Computed values

Crystal, Symmetry, Case, Theory, Remark, Mean transverse strain [%]
tantalum molybdenum nitride Ta3Mo3N4, No. 99, "ε_[110] = -0.5%, uniaxial", PBE, -, 0.112
Ge3Si11, No. 160, "ε_[0001] = -1%, uniaxial", PBEsol, -, 0.185
BaYbPBr, No. 160, "ε_[0001] = -1.2%, uniaxial", PBE, -, 0.289
lithium germanide Li9Ge4, No. 194, "ε_[0001] = -2.4%, uniaxial", PBE, -, -0.082
zinc indium gallium oxide Zn3InGaO6, No. 160, "ε_[0001] = +1.5%, uniaxial", PBE, -, -0.441
hexagonal boron nitride, -, "ε_[1-100] = -2.4%, uniaxial", rev-vdW-DF2, -, 0.219
strontium hafnium titanium oxide Sr2HfTiO6, No. 123, "ε_[001] = +1.2%, uniaxial", PBEsol, -, -0.230
Co-Ag-Cu compound Co4AgCu3, No. 139, "ε_[001] = +1.6%, uniaxial", PBE, doubtful, -0.458
tetragonal lead titanate, No. 99, "ε_[001] = -0.8%, uniaxial", PBE, -, 0.150
B2NP, R3m, +0.8% uniaxial strain along [0001], PBEsol, -, -0.123
Y-Fe-Ga-Bi compound YFe3GaBi, No. 187, "ε_[1-100] = -1.5%, uniaxial", PBEsol, -, 0.362
zirconium silicon telluride, No. 129, "ε_[110] = -2%, uniaxial", PBE+D3(BJ), -, 0.657
hafnium zirconium vanadium telluride HfZrVTe6, No. 156, "ε_[1-100] = +3%, uniaxial", PBE+D3(BJ), -, -0.710
beta-quartz silica, -, "ε_[1-100] = -0.75%, uniaxial", r2SCAN, -, 0.242
HZO, No. 88, "ε_[001] = +0.5%, uniaxial", r2SCAN, -, -0.052
Ti-Ga-Al compound Ti2GaAl, No. 123, "ε_[110] = +1.5%, uniaxial", PBE, -, -0.453
1T-SnSe2, P-3m1, -1.5% uniaxial strain along [1-100], PBE+D3(BJ), -, 0.479
tungsten molybdenum nitride WMoN2, No. 164, "ε_[0001] = -0.5%, uniaxial", PBEsol, -, 0.146
ScGaZnO4, R3m, -3% uniaxial strain along [11-20], PBE, -, 0.977
magnesium metasilicate ilmenite, -, "ε_[0001] = -1%, uniaxial", PBEsol, -, 0.139
Ga3AsSb2, No. 119, "ε_[001] = -2.4%, uniaxial", PBEsol, -, 0.811
Ti7CN6, No. 166, "ε_[1-100] = -3.6%, uniaxial", r2SCAN, -, 0.865
CdHgSSe, No. 160, "ε_[0001] = -1%, uniaxial", PBEsol, -, 0.316
Ru-Co-Al compound Ru3CoAl6, No. 156, "ε_[1-100] = +1%, uniaxial", PBEsol, -, -0.301
Co-Pd compound Co2Pd, No. 164, "ε_[0001] = -0.75%, uniaxial", PBE, -, 0.186
Pb4SnS3Te2, No. 107, "ε_[110] = +1%, uniaxial", LDA, -, -0.090
lithium chloride, No. 186, "ε_[0001] = -0.8%, uniaxial", PBE, -, 0.253
Ba2ZrPbO6, P4/mmm, +2% uniaxial strain along [001], PBEsol, -, -0.412
chalcopyrite copper indium diselenide, No. 122, "ε_[110] = +1.5%, uniaxial", PBE, -, -0.472
niobium zirconium nitride Nb2Zr2N3, No. 139, "ε_[110] = +3.6%, uniaxial", PBE, -, -0.984
B4 magnesium oxide, -, "ε_[0001] = +2.4%, uniaxial", PBEsol, -, -0.747
tantalum vanadium nitride TaVN2, No. 174, "ε_[0001] = +0.75%, uniaxial", PBE, -, -0.131